{"formula": "polar orthorhombic (Pca2_1) ZrO2, Si on 6.25% of cation sites, dopants filling adjacent cation planes in turn, planes normal to the polar phase's c axis", "case": "stress-free Zr30Si2O64 supercell, uniform polarization switching through the Pbcm phase, oxygen passing through the cation planes", "xc": "r2SCAN", "remark": "not checked against measurements", "switching barrier Eb [meV per formula unit]": 162.8, "energy of the polarization-reversed state with respect to the starting state, for a fixed dopant arrangement [meV per formula unit]": 0.0, "spontaneous polarization Ps (half the switched charge along c) [μC/cm²]": 74.6}
{"formula": "polar o-phase of Hf0.5Zr0.5O2 (Pca2₁)", "case": "(111) thin film, in-plane biaxial strain +2%, one Hf16Zr16O64 quasirandom supercell, homogeneous ferroelectric switching along the Pbcm path in which O²⁻ penetrates the cation planes", "xc": "PBEsol", "remark": "not checked against measurements", "switching barrier Eb [meV per formula unit]": 167.9, "spontaneous polarization Ps (half the switched charge along c) [μC/cm²]": 70.4}
{"formula": "Hf0.5Zr0.5O2 (polar orthorhombic Pca2₁) doped with Sb on 12.5% of the cation sublattice and charge-balanced by vacancies on 3.12% of O sites", "case": "unstressed, one Hf14Zr14Sb4O62 SQS, uniform polarization inversion, polar → tetragonal → reversed polar", "xc": "r2SCAN+rVV10", "remark": "not checked against measurements", "switching barrier Eb [meV per formula unit]": 49.5, "energy of the polarization-reversed state with respect to the starting state, for a fixed dopant arrangement [meV per formula unit]": 27.2, "spontaneous polarization Ps (half the switched charge along c) [μC/cm²]": 37.2}
{"formula": "polar orthorhombic (Pca21) ZrO2 with Ti on 6.25% of the cation sites", "case": "(111) thin film, +3% epitaxial strain, one Zr30Ti2O64 SQS supercell, lowest unconstrained path found for ferroelectric switching of 32 f.u.", "xc": "LDA", "remark": "not checked against measurements; the polar phase is strongly distorted", "switching barrier Eb [meV per formula unit]": 0.7}
{"formula": "HfO2 (polar orthorhombic Pca2₁) doped with Ca on 3.12% of the cation sublattice and charge-balanced by vacancies on 1.56% of O sites", "case": "(111) film, -3% biaxial strain, Hf31CaO63 SQS cell, homogeneous polarization switching via the tetragonal phase", "xc": "r2SCAN+rVV10", "remark": "not checked against measurements; the tetragonal structure is no minimum here, so the path may pass by others", "switching barrier Eb [meV per formula unit]": 47.3, "energy of the polarization-reversed state with respect to the starting state, for a fixed dopant arrangement [meV per formula unit]": 27.7, "spontaneous polarization Ps (half the switched charge along c) [μC/cm²]": 54.2, "out-of-plane spontaneous polarization [μC/cm²]": 32.7}
{"formula": "wurtzite GaN carrying Be on the cation sublattice at 4.17% site occupancy and O on the anion sublattice at 4.17% site occupancy", "case": "zero external stress, single Ga46Be2N46O2 SQS cell, lowest-lying free (unconstrained) switching path found, 48-f.u. cell", "xc": "LDA", "remark": "not checked against measurements", "switching barrier Eb [meV per formula unit]": 115.8}
{"formula": "polar orthorhombic (Pca2_1) HfO2, Zr on 50% of cation sites, dopants filling adjacent cation planes in turn, planes normal to the polar phase's c axis", "case": "no applied stress, Hf16Zr16O64 supercell, polarity inversion in 32 f.u. via the lowest-energy unconstrained route found", "xc": "r2SCAN", "remark": "not checked against measurements", "switching barrier Eb [meV per formula unit]": 61.4}
{"formula": "ZrO2 (polar orthorhombic Pca2₁) doped with Y on 6.25% of the cation sublattice and charge-balanced by vacancies on 1.56% of O sites", "case": "(001) thin film, in-plane biaxial strain +1%, one Zr30Y2O63 quasirandom supercell, homogeneous ferroelectric switching along the Pbcm path in which O²⁻ penetrates the cation planes", "xc": "r2SCAN+rVV10", "remark": "not checked against measurements", "switching barrier Eb [meV per formula unit]": 137.5, "energy of the polarization-reversed state with respect to the starting state, for a fixed dopant arrangement [meV per formula unit]": 2.8, "spontaneous polarization Ps (half the switched charge along c) [μC/cm²]": 67.6}
{"formula": "polar orthorhombic (Pca21) Hf0.5Zr0.5O2 with Ti on 6.25% of the cation sites", "case": "(111) film at -1% biaxial strain, one quasi-random Hf15Zr15Ti2O64 cell, uniform polarization reversal with the polar and spacer layers swapping roles", "xc": "r2SCAN", "remark": "not checked against measurements; another path to the same state is lower", "switching barrier Eb [meV per formula unit]": 52.4}
{"formula": "polar orthorhombic (Pca21) ZrO2", "case": "(111) film at 0% biaxial strain, uniform polarization reversal with oxygen crossing the cation planes, through Pbcm", "xc": "r2SCAN", "remark": "not checked against measurements", "switching barrier Eb [meV per formula unit]": 145.4, "spontaneous polarization Ps (half the switched charge along c) [μC/cm²]": 67.8}
{"formula": "polar o-phase of HfO2 (Pca2₁)", "case": "stress-free, uniform polarization reversal with the polar and spacer layers swapping roles", "xc": "PBEsol", "remark": "not checked against measurements; another path to the same state is lower", "switching barrier Eb [meV per formula unit]": 90.3}
{"formula": "HfO2 (polar orthorhombic Pca2₁) doped with Mg on 6.25% of the cation sublattice and charge-balanced by vacancies on 3.12% of O sites", "case": "unstressed, one Hf30Mg2O62 SQS, uniform polarization inversion, polar → tetragonal → reversed polar", "xc": "LDA", "remark": "not checked against measurements; the tetragonal structure is distorted", "switching barrier Eb [meV per formula unit]": 42.6, "energy of the polarization-reversed state with respect to the starting state, for a fixed dopant arrangement [meV per formula unit]": 3.5, "spontaneous polarization Ps (half the switched charge along c) [μC/cm²]": 48.9}
{"formula": "HfO2 (polar orthorhombic Pca2₁) doped with Ba on 3.12% of the cation sublattice and charge-balanced by vacancies on 1.56% of O sites", "case": "(001) film, -2% biaxial strain, Hf31BaO63 SQS cell, homogeneous polarization switching via the tetragonal phase", "xc": "PBEsol", "remark": "not checked against measurements; the tetragonal structure is distorted", "switching barrier Eb [meV per formula unit]": 91.0, "energy of the polarization-reversed state with respect to the starting state, for a fixed dopant arrangement [meV per formula unit]": 54.6, "spontaneous polarization Ps (half the switched charge along c) [μC/cm²]": 54.0}
{"formula": "ZrO2 (polar orthorhombic Pca2₁) doped with Mg on 3.12% of the cation sublattice and charge-balanced by vacancies on 1.56% of O sites", "case": "(001) film, 0% biaxial strain, Zr31MgO63 SQS cell, homogeneous polarization switching via the tetragonal phase", "xc": "r2SCAN", "remark": "not checked against measurements", "switching barrier Eb [meV per formula unit]": 32.4, "energy of the polarization-reversed state with respect to the starting state, for a fixed dopant arrangement [meV per formula unit]": 7.9, "spontaneous polarization Ps (half the switched charge along c) [μC/cm²]": 47.5}
{"formula": "wz-Al0.75Sc0.25N with Hf and compensating vacancies on 6.25% and 2.08% of the cation lattice sites, respectively", "case": "zero external stress, single Al32Sc12Hf3N48 SQS cell, lowest-lying free (unconstrained) switching path found, 48-f.u. cell", "xc": "r2SCAN+rVV10", "remark": "not checked against measurements", "switching barrier Eb [meV per formula unit]": 52.9}
{"formula": "wurtzite AlN doped with 8.33% Lu on the cation sites", "case": "(0001)-oriented film at +1% epitaxial strain, biaxial, one Al44Lu4N48 special quasirandom structure, uniform switching through the hexagonal layered (h-BN-type) phase", "xc": "r2SCAN", "remark": "not checked against measurements", "switching barrier Eb [meV per formula unit]": 335.0, "energy of the polarization-reversed state with respect to the starting state, for a fixed dopant arrangement [meV per formula unit]": 0.3, "spontaneous polarization Ps (half the switched charge along c) [μC/cm²]": 123.0}
{"formula": "wurtzite AlN doped with 16.7% B on the cation sites", "case": "(0001) thin film, +1% epitaxial strain, one Al40B8N48 SQS supercell, lowest unconstrained path found for ferroelectric switching of 48 f.u.", "xc": "r2SCAN+rVV10", "remark": "not checked against measurements", "switching barrier Eb [meV per formula unit]": 77.4}
{"formula": "polar orthorhombic (Pca21) HfO2 with Y on 12.5% of the cation sites, Si on 6.25% of the cation sites and compensating vacancies on 3.12% of the O sites", "case": "stress-free, one quasi-random Hf26Y4Si2O62 cell, lowest unconstrained path found for polarization reversal in 32 formula units", "xc": "HSE06 on r2SCAN+rVV10 geometries", "remark": "not checked against measurements; the polar phase is strongly distorted", "switching barrier Eb [meV per formula unit]": 115.7}
{"formula": "Hf0.5Zr0.5O2 (polar orthorhombic, No. 29) doped with Y and Ta on 3.12% and 3.12% of the cation sites respectively", "case": "no applied stress, Hf15Zr15YTaO64 quasirandom supercell (one configuration), homogeneous reversal via polar-spacer layer interchange", "xc": "PBEsol", "remark": "not checked against measurements; another path to the same state is lower", "switching barrier Eb [meV per formula unit]": 90.4}
{"formula": "polar orthorhombic (Pca21) Hf0.5Zr0.5O2 with Y on 6.25% of the cation sites and compensating vacancies on 1.56% of the O sites", "case": "(001) film at -2% biaxial strain, one quasi-random Hf15Zr15Y2O63 cell, lowest unconstrained path found for polarization reversal in 32 formula units", "xc": "HSE06 on r2SCAN+rVV10 geometries", "remark": "not checked against measurements; the path passes a structure below both polar states", "switching barrier Eb [meV per formula unit]": 31.4}
{"formula": "polar orthorhombic (Pca21) HfO2 with Ti on 25% of the cation sites", "case": "unstressed, one Hf24Ti8O64 SQS, uniform polarization inversion, SA-type oxygen displacement across the cation planes, Pbcm structure on the path", "xc": "r2SCAN+rVV10", "remark": "not checked against measurements", "switching barrier Eb [meV per formula unit]": 119.2, "energy of the polarization-reversed state with respect to the starting state, for a fixed dopant arrangement [meV per formula unit]": -2.2, "spontaneous polarization Ps (half the switched charge along c) [μC/cm²]": 71.3}
{"formula": "Hf0.5Zr0.5O2 (polar orthorhombic Pca2₁) doped with B on 6.25% of the cation sublattice and charge-balanced by vacancies on 1.56% of O sites", "case": "zero external stress, single Hf15Zr15B2O63 SQS cell, lowest-lying free (unconstrained) switching path found, 32-f.u. cell", "xc": "r2SCAN+rVV10", "remark": "not checked against measurements", "switching barrier Eb [meV per formula unit]": 69.3}
{"formula": "wurtzite GaN with Sc on 45.8% of the cation sites", "case": "stress-free, one quasi-random Ga26Sc22N48 cell, lowest unconstrained path found for polarization reversal in 48 formula units", "xc": "HSE06 on r2SCAN+rVV10 geometries", "remark": "not checked against measurements", "switching barrier Eb [meV per formula unit]": 67.2}
{"formula": "polar orthorhombic (Pca21) ZrO2 with Ca on 3.12% of the cation sites and compensating vacancies on 1.56% of the O sites", "case": "(001) film at +3% biaxial strain, one quasi-random Zr31CaO63 cell, uniform polarization reversal with oxygen crossing the cation planes, through Pbcm", "xc": "LDA", "remark": "not checked against measurements", "switching barrier Eb [meV per formula unit]": 126.8, "energy of the polarization-reversed state with respect to the starting state, for a fixed dopant arrangement [meV per formula unit]": 0.0, "spontaneous polarization Ps (half the switched charge along c) [μC/cm²]": 67.8}
{"formula": "wurtzite AlN doped with 41.7% Sc on the cation sites", "case": "(0001) thin film, -3% epitaxial strain, one Al28Sc20N48 SQS supercell, lowest unconstrained path found for ferroelectric switching of 48 f.u.", "xc": "LDA", "remark": "not checked against measurements", "switching barrier Eb [meV per formula unit]": 70.6}
{"formula": "Hf0.5Zr0.5O2 (polar orthorhombic Pca2₁) doped with Ca on 3.12% of the cation sublattice and charge-balanced by vacancies on 1.56% of O sites", "case": "(001) thin film, -3% epitaxial strain, one Zr16Hf15CaO63 SQS supercell, lowest unconstrained path found for ferroelectric switching of 32 f.u.", "xc": "HSE06 on r2SCAN+rVV10 geometries", "remark": "not checked against measurements; the path passes a structure below both polar states", "switching barrier Eb [meV per formula unit]": 27.1}
{"formula": "Gd,Si-codoped polar orthorhombic (Pca2_1) ZrO2 with Gd on 12.5% and Si on 6.25% of the cation sites and compensating vacancies on 3.12% of the O sites", "case": "zero external stress, single Zr26Gd4Si2O62 SQS cell, lowest-lying free (unconstrained) switching path found, 32-f.u. cell", "xc": "r2SCAN+rVV10", "remark": "not checked against measurements; the polar phase is strongly distorted; may be too low", "switching barrier Eb [meV per formula unit]": 71.7}
{"formula": "wurtzite AlN with Sc on 25% of the cation sites", "case": "stress-free, one quasi-random Al36Sc12N48 cell, lowest unconstrained path found for polarization reversal in 48 formula units", "xc": "r2SCAN", "remark": "not checked against measurements", "switching barrier Eb [meV per formula unit]": 73.2}
{"formula": "wurtzite Al0.75Sc0.25N carrying Zn on the cation sublattice at 4.17% site occupancy and O on the anion sublattice at 4.17% site occupancy", "case": "zero external stress, single Al34Sc12Zn2N46O2 SQS cell, lowest-lying free (unconstrained) switching path found, 48-f.u. cell", "xc": "LDA", "remark": "not checked against measurements", "switching barrier Eb [meV per formula unit]": 74.3}
{"formula": "HfO2 (polar orthorhombic Pca2₁) doped with Sr on 3.12% of the cation sublattice and charge-balanced by vacancies on 1.56% of O sites", "case": "(111) film, +1% biaxial strain, Hf31SrO63 SQS cell, homogeneous polarization switching via the tetragonal phase", "xc": "LDA", "remark": "not checked against measurements; the tetragonal structure is distorted", "switching barrier Eb [meV per formula unit]": 54.9, "energy of the polarization-reversed state with respect to the starting state, for a fixed dopant arrangement [meV per formula unit]": 23.1, "spontaneous polarization Ps (half the switched charge along c) [μC/cm²]": 49.9}
{"formula": "wurtzite-structure GaN containing 25 at.% zinc and 25 at.% hafnium relative to total cations", "case": "zero external stress, single Ga24Zn12Hf12N48 SQS cell, lowest-lying free (unconstrained) switching path found, 48-f.u. cell", "xc": "PBEsol", "remark": "not checked against measurements", "switching barrier Eb [meV per formula unit]": 71.3}
{"formula": "wurtzite Al0.83Sc0.17N doped with 12.5% Gd on the cation sites", "case": "0 GPa, one Al34Sc8Gd6N48 quasirandom supercell, spatially uniform +P to −P switching through P6_3/mmc", "xc": "LDA", "remark": "not checked against measurements", "switching barrier Eb [meV per formula unit]": 119.5, "energy of the polarization-reversed state with respect to the starting state, for a fixed dopant arrangement [meV per formula unit]": -0.7}